Crystal; Space group; Case; Functional; Remark; Result
hydroxylated α-Al2O3(0001) surface with 15.3 bridging OH groups per nm²; -; "N atom (in C10H24N3W; bonded to 2 C and W) of the adsorbed product of the step O-H* + W(NtBu)2(NMe2)2 → O-W(NtBu)2(NMe2)* + HNMe2, 0.73 nm⁻² coverage"; r2SCAN+rVV10; the product may have lower forms; "nitrogen–carbon bond length 1.44 Å; nitrogen–tungsten bond length 2.02 Å; height h above the top non-H atom of the adsorbate-free slab 2.5 Å"
BAs (boron arsenide); F-43m; indium on the boron sublattice at the B-core 90° Shockley partial dislocation, Burgers vector 1/6⟨112⟩, line along ⟨110⟩, glide plane (111), core structure: glide set, with the double-period reconstruction, one defect per 13.5 Å of line; r2SCAN meta-GGA; this method missed its lab check in Si; "dislocation binding energy for a Fermi level 0.11 eV above the valence band maximum, positive if attractive 1.48 eV; dislocation binding energy for a Fermi level 0.54 eV above the valence band maximum, positive if attractive 1.48 eV"
bare (10-10)-oriented GaN surface; -; ordered monolayer of the thiol C6H6S (R-SH → RS* + H*, R = phenyl, H* on a surface anion); rev-vdW-DF2; "not checked against measurements; a small difference, which magnifies errors"; "differential reaction energy per molecule from 2.43 to 3.04 molecules/nm² (negative = favorable) -2.2 eV; differential reaction energy per molecule from 3.04 to 4.06 molecules/nm² (negative = favorable) -2.8 eV"
4H-silicon carbide; -; Cl_C-C_Si associate, 4H polytype, charge 0, spin 1/2, on the hexagonal site of C and the quasi-cubic site of Si, about Cs symmetry, nucleus: C with 4 Si at 1.88 to 1.89 Å, 4.4 Å from the atom with the most spin; HSE06 hybrid DFT; -; "smallest-magnitude principal value of the ¹³C hyperfine tensor 23.4 MHz; middle principal component of the carbon-13 HFC tensor (ordered by magnitude) 23.5 MHz; largest-magnitude principal value of the ¹³C hyperfine tensor 27.6 MHz; core-polarization contribution to the ¹³C isotropic hyperfine coupling constant -0.90 MHz"